We ran LDA on LuTaO4 (P2/c) (remark: doubtful: it includes the strain energy of another functional's geometry) and found that its enthalpy of formation is -3.7 eV/atom.
When Ga6P3SbAs2 (C2) is calculated with revPBE (remark: doubtful: it includes the strain energy of another functional's geometry), the enthalpy of formation is -0.3 eV/atom.
We ran PBE on SnSiGe₂ (#44) and found that its enthalpy of formation is 0.1 eV/atom.
When CsTlTiF₆ (#156) is calculated with PBEsol, the enthalpy of formation is -3.0 eV/atom.
When Cd3SeTe2 (Cm) is calculated with LDA (remark: doubtful: it includes the strain energy of another functional's geometry), the enthalpy of formation is -0.4 eV/atom.
We ran PBE+D3(BJ) on a free-standing 2D crystal of MgSn₅O₆ (#25) (1L) and found that its enthalpy of formation is -1.4 eV/atom.
We ran PBE+D3 on a free-standing 2D crystal of 1T-SnSSe (1L) (remark: doubtful: it includes the strain energy of another functional's geometry) and found that its enthalpy of formation is -0.3 eV/atom.
When PdNiTe₄ (#12) is calculated with vdW-DF-cx (remark: doubtful: it includes the strain energy of another functional's geometry), the enthalpy of formation is -0.2 eV/atom.
When Rb2N2O3Se2S (Pm) is calculated with LDA (remark: doubtful: it includes the strain energy of another functional's geometry), the enthalpy of formation is -0.6 eV/atom.
We ran LDA on Mg₄SnGeSi₂N₈ (#1) and found that its enthalpy of formation is -1.3 eV/atom.
When HfTi₂V₂N₅ (#71) is calculated with PBEsol, the enthalpy of formation is -1.6 eV/atom.
When Co₂NiAgAl₄ (#47) is calculated with SCAN (remark: doubtful: it includes the strain energy of another functional's geometry), the enthalpy of formation is -0.5 eV/atom.
We ran LDA on ZrTa₂ (#139) (remark: doubtful: it includes the strain energy of another functional's geometry) and found that its enthalpy of formation is 0.1 eV/atom.
We ran TPSS on PdCu₇ (#47) (remark: doubtful: it includes the strain energy of another functional's geometry) and found that its enthalpy of formation is 0.0 eV/atom.
When MgHg₃Te₄ (#121) is calculated with PBEsol, the enthalpy of formation is -0.3 eV/atom.
When Hg₃Zn₃Se₃Te₂S (#157) is calculated with PET-OMAD-S (machine-learned potential), the enthalpy of formation is -0.4 eV/atom.
When Al4Sb3As (P-43m) is calculated with LDA, the enthalpy of formation is -0.3 eV/atom.
When Sr₃Ca₅ (#139) is calculated with BLYP (remark: doubtful: it includes the strain energy of another functional's geometry), the enthalpy of formation is 0.0 eV/atom.
When YScAlN3 (P3m1) is calculated with PBEsol, the enthalpy of formation is -1.6 eV/atom.
When La₄As₃N (#221) is calculated with RPBE, the enthalpy of formation is -1.3 eV/atom.
When HfSnSiGeO₈ (#8) is calculated with r²SCAN (remark: doubtful: it includes the strain energy of another functional's geometry), the enthalpy of formation is -2.5 eV/atom.
When InGaO₃ (#148) is calculated with r²SCAN (remark: doubtful: it includes the strain energy of another functional's geometry), the enthalpy of formation is -1.9 eV/atom.
When PdNi₂ (#164) is calculated with PBEsol, the enthalpy of formation is 0.1 eV/atom.
When Pb₄Al₂TaNbO₁₂ (#139) is calculated with LDA (remark: doubtful: it includes the strain energy of another functional's geometry), the enthalpy of formation is -2.5 eV/atom.